| crystal | symmetry | functional | result |
|---|---|---|---|
| Pu2ClF6 | Immm, orthorhombic | r²SCAN | net magnetic moment μ 1.00 Bohr magnetons per atom |
| In3Cu8Hf | R3m, rhombohedral | r²SCAN | reflectivity at 450 nm 59 %; reflectivity at 550 nm 65 %; reflectivity at 633 nm 70 %; reflectivity at 650 nm 70 % |
| BiSn2Ag7Mg2 | Cmmm, orthorhombic | r²SCAN | volume-normalised absorption cross-section of a small spherical particle in water over 400–700 nm 17 μm²/μm³; volume-normalised absorption cross-section of a small spherical particle in water over 700–1350 nm 4.2 μm²/μm³ |
| HgRbSbSe3 | P2_1/c, monoclinic | r²SCAN+rVV10 | EFG Vzz (Rb) -2.04 ×10²¹ V/m²; (Vxx − Vyy)/Vzz at the Rb site 0.57; magnitude of CQ(Rb) 6.59 MHz; highest ν_NQR(Rb) 3.47 MHz; EFG Vzz (Sb) -19.0 ×10²¹ V/m²; (Vxx − Vyy)/Vzz at the Sb site 0.18 |